With optB86b-vdW on r²SCAN geometries, we obtain for a Co-on-Mo substitution in Mo3Si (Pm-3n) a local magnetic moment on Co of 0 μ_B.